monoclinic AlSc₂InO₆ in Cm, No. 8; LAK (remark: doubtful: it includes the strain energy of another functional's geometry); heat of formation: -3.2 eV per atom
BeTa2 in I4/mcm, (101) surface, 5.7 Å film; DFT (PBEsol); electron work function: 4.2 eV
orthorhombic Pd₃Pt₂(001) surface in Immm, No. 71, 7.0 Å thick film; EAM (force field); γ_surf: 1.8 J/m²
hexagonal NbSe₂ in P6₃/mmc, No. 194, 2D slab, thickness of 2 layers; PBE+D3(BJ); D(E) averaged from about 0.2 eV below to about 0.2 eV above EF: 0.861 states/eV per atom
trigonal MoTaS₂Se₂ in P3m1, No. 156, (0001) biaxial strain, ε∥ = -1.5%; vdW-DF-cx (remark: doubtful: the average over energy may be far from the value at the Fermi level itself, and can even change the other way); D(E) averaged from about 0.4 eV below to about 0.4 eV above EF: 0.364 states/eV per atom
tetragonal SrHBr(100) surface in P4/nmm, No. 129, 8.4 Å thick film; DFT (r2SCAN); E_vac − E_VBM: 5.6 eV
rhombohedral Sn₃MoS₈ in R3̄m, No. 166; DFT (PBE); lattice parameter along the a axis: 7.501 Å; c: 17.76 Å
Sc2InN3 in P-3m1, Mg substituting for In, 1 in 8; DFT (PBEsol); ΔE_sub: -1.3 eV
orthorhombic tridymite (SiO₂) in C222₁, No. 20, (110) slab, 13.1 Å thick film; WC (remark: doubtful: it includes the strain energy of another functional's geometry); γ_surf: 1.8 J/m² [experiment: SiO2 (phase not stated): mean surface energy 0.287 J/m² (surface free energy in vacuo)]
orthorhombic ZnMg₂O₃(001) surface in Immm, No. 71, 18.1 Å thick film; hybrid DFT (HSE06); electron affinity (EA): 2.6 eV
B1 AlN(110) surface, 15.7 Å thick film; DFT (r2SCAN); electron affinity (EA): 3.1 eV [experiment: AlN (wurtzite, P63mc): electron affinity 1.9 eV (298 K)]
monoclinic ZrO₂; DFT (r2SCAN) (remark: doubtful: it includes the strain energy of another functional's geometry); heat of formation: -3.7 eV per atom [experiment: formation enthalpy -261.5 kcal/mol (monoclinic, 298 K)]
monoclinic ZrHf₂S₂Se₄ in Cm, No. 8, 2D slab, thickness of 2 layers; r2SCAN+D3(BJ); cleaving energy: 0.3 J/m²
YScSi2O7 in C2, neutral O vacancy (site 2 of 4), 33-atom cell, from the pure elements; MACE-MPA-0+D3(BJ) (machine-learned potential); formation enthalpy: 6.5 eV
SiGe5 in P21; RPBE; volume: 22 Å³/atom
tetragonal NiCo₂Fe(110) surface in P4/mmm, No. 123, 5.2 Å thick film; vdW-DF-cx (remark: doubtful: it includes the strain energy of another functional's geometry); γ_surf: 2.9 J/m²